{"formula": "Ti₆O(0001) on top of BaAl₂O₄(0001)", "xc": "r2SCAN+rVV10", "shortest film–substrate distance [Å]": 2.02, "interface dipole barrier [eV]": 1.88}
{"formula": "LaCuO₃(112̄0) on top of TiC(100)", "xc": "r2SCAN+rVV10", "work of separation [J/m^2]": 2.59, "shortest film–substrate distance [Å]": 1.38, "work function of LaCuO₃ minus that of TiC [eV]": 1.32}
{"formula": "Pnma Ca2Sn(001) on I41/amd TiO2(101)", "xc": "r2SCAN+rVV10 with HSE06 band edges", "band offset VBM(Ca₂Sn) − VBM(TiO₂) [eV]": 3.46, "band offset CBM(Ca₂Sn) − CBM(TiO₂) [eV]": 0.243}
{"formula": "FeAs₂(001) on top of CsAgO(101), lattice match 2", "xc": "r2SCAN+rVV10", "work of separation [J/m^2]": 1.02, "shortest film–substrate distance [Å]": 1.72, "interface dipole barrier [eV]": 2.89}
{"formula": "Au(111) on top of PoO₂(111)", "xc": "r2SCAN+rVV10", "shortest film–substrate distance [Å]": 2.22, "interface dipole barrier [eV]": 0.123}
{"formula": "P42/mnm CoF2(100) on Pnma LaGaO3(100)", "xc": "r2SCAN+rVV10 with HSE06 band edges", "band offset VBM(CoF₂) − VBM(LaGaO₃) [eV]": 0.719, "band offset CBM(CoF₂) − CBM(LaGaO₃) [eV]": 0.182}
{"formula": "SiTe₂(011̄1) on top of LaCuO₂(011̄2)", "xc": "r2SCAN+rVV10", "shortest film–substrate distance [Å]": 1.67, "interface dipole barrier [eV]": 0.722}
{"formula": "1L-TiS₃/1T-TaS₂", "xc": "r2SCAN+rVV10 with HSE06 band edges", "remark": "this method failed a lab check: a barrier's change between two contacts, against spectra", "n-type Schottky barrier [eV]": 0.590, "p-type Schottky barrier [eV]": 0.526}
{"formula": "CoPt(100) on top of InGaSb₂(100) [zincblende (110)]", "xc": "r2SCAN+rVV10", "shortest film–substrate distance [Å]": 2.49, "interface dipole barrier [eV]": 0.339}
{"formula": "ZnP₂(001) on top of BaNiF₆(101̄0)", "xc": "r2SCAN+rVV10", "work of separation [J/m^2]": 0.731, "shortest film–substrate distance [Å]": 1.82, "interface dipole barrier [eV]": -2.40}
{"formula": "NiAl(110) on top of BaMoO₄(001)", "xc": "r2SCAN+rVV10", "shortest film–substrate distance [Å]": 1.86, "interface dipole barrier [eV]": 1.55}
{"formula": "cubic GeTe(100)/Sb₂Te₂Se(0001), lattice match 2", "xc": "r2SCAN+rVV10 with HSE06 band edges", "band offset VBM(GeTe) − VBM(Sb₂Te₂Se) [eV]": 0.403, "band offset CBM(GeTe) − CBM(Sb₂Te₂Se) [eV]": 0.478}
{"formula": "GaSiO₃", "sg": "I4₁/a", "xc": "HSE06", "calculated E_gap [eV]": 4.4}
{"formula": "BaNb₄O₆(001) on top of HoTl(100)", "xc": "r2SCAN+rVV10", "work of separation [J/m^2]": 3.02, "shortest film–substrate distance [Å]": 2.31, "work function of BaNb₄O₆ minus that of HoTl [eV]": -0.384}
{"formula": "TiN(100) on top of RuSi(100)", "xc": "r2SCAN+rVV10", "remark": "this method failed a lab check: work of separation", "work of separation [J/m^2]": 2.25}
{"formula": "Ho(0001) on top of cubic TaN(100)", "xc": "r2SCAN+rVV10", "work of separation [J/m^2]": 3.10, "shortest film–substrate distance [Å]": 2.28, "work function of Ho minus that of TaN [eV]": 0.404}
{"formula": "Pnma GeS(001) on I-42d SiO2(001), fit 2", "xc": "r2SCAN+rVV10", "work of separation [J/m^2]": 1.22, "shortest film–substrate distance [Å]": 1.86, "interface dipole barrier [eV]": -2.75}
{"formula": "SbI₃(101̄1) on top of Zr₃GeO₈(001)", "xc": "r2SCAN+rVV10", "work of separation [J/m^2]": 0.315, "shortest film–substrate distance [Å]": 2.24, "interface dipole barrier [eV]": 0.115}
{"formula": "YOBr/Mo₀.₅W₀.₅S₂ vdW heterojunction", "xc": "r2SCAN+rVV10 with HSE06 band edges", "remark": "this method failed a lab check: barrier for holes", "band offset VBM(Mo₀.₅W₀.₅S₂) − VBM(YOBr) [eV]": 1.98}
{"formula": "F-43m CdTe(100) on Amm2 BaTiO3(100), fit 2", "xc": "r2SCAN+rVV10", "work of separation [J/m^2]": 0.597, "shortest film–substrate distance [Å]": 2.19, "interface dipole barrier [eV]": 2.53}
{"formula": "Li₃N(101̄0)/GaAs(111)A, lattice match 3", "xc": "r2SCAN+rVV10 with HSE06 band edges", "band offset VBM(Li₃N) − VBM(GaAs) [eV]": -1.49, "band offset CBM(Li₃N) − CBM(GaAs) [eV]": -0.786}
{"formula": "monolayer InSe on Mo(110)", "xc": "r2SCAN+rVV10 with HSE06 band edges", "remark": "the sheet didn't stay whole; this method failed a lab check: a barrier's change between two contacts, against spectra", "n-type Schottky barrier [eV]": 0.947, "p-type Schottky barrier [eV]": 1.47}
{"formula": "copper indium germanide (Cu₆InGe)", "sg": "P6̄m2", "xc": "r2SCAN+rVV10", "density [g/cc]": 9.11, "energy above the convex hull of competing phases [meV/atom]": 33, "energy of cohesion [eV atom⁻¹]": 3.92, "D(EF) [per eV per atom]": 0.29}
{"formula": "BaTa2Nb2O6", "sg": "P4/mmm", "xc": "r²SCAN", "mean atomic volume [A^3/atom]": 13}
{"formula": "Au(001) on HfO2(110) (polar orthorhombic hafnia structure)", "xc": "r2SCAN+rVV10", "remark": "this method failed a lab check: a work of adhesion's change between two substrates", "work of separation [J/m^2]": 1.14, "work of adhesion (capped at twice the metal surface energy) [J/m^2]": 1.14, "θc [°]": 101}
{"formula": "RuAl(110) on Mo2C(101) (ζ-Fe2N structure)", "xc": "r2SCAN+rVV10", "work of separation [J/m^2]": 4.23, "work of adhesion (capped at twice the metal surface energy) [J/m^2]": 4.23, "θc [°]": 55.6, "metal–substrate distance [Å]": 1.71}
{"formula": "R-3m RbTmO2(10-14) on Pm-3m Sr3BiN(110)", "xc": "r2SCAN+rVV10 with HSE06 band edges", "remark": "4f levels left out", "band offset VBM(RbTmO₂) − VBM(Sr₃BiN) [eV]": -3.54, "band offset CBM(RbTmO₂) − CBM(Sr₃BiN) [eV]": 0.849}
{"formula": "Ba₂ZnN₂(110)/MgF₂(110)", "xc": "r2SCAN+rVV10 with HSE06 band edges", "band offset VBM(Ba₂ZnN₂) − VBM(MgF₂) [eV]": 8.00, "band offset CBM(Ba₂ZnN₂) − CBM(MgF₂) [eV]": -0.450}
{"formula": "Cu(111) on Li₃PO₄(110)", "xc": "r2SCAN+rVV10 with HSE06 band edges", "n-type Schottky barrier [eV]": 4.59}
{"formula": "Fm-3m Rh(100) on C2/m Ga2O3(100)", "xc": "r2SCAN+rVV10", "remark": "this method failed a lab check: work of separation", "work of separation [J/m^2]": 1.24}
{"formula": "P63mc GaN(11-20) on I-4 ZnGa2S4(100)", "xc": "r2SCAN+rVV10 with HSE06 band edges", "band offset VBM(GaN) − VBM(ZnGa₂S₄) [eV]": 1.96, "band offset CBM(GaN) − CBM(ZnGa₂S₄) [eV]": 1.59}
{"formula": "LaH₂(111) on top of Cu(110), lattice match 2", "xc": "r2SCAN+rVV10", "work of separation [J/m^2]": 2.34, "shortest film–substrate distance [Å]": 1.68, "work function of LaH₂ minus that of Cu [eV]": -2.03}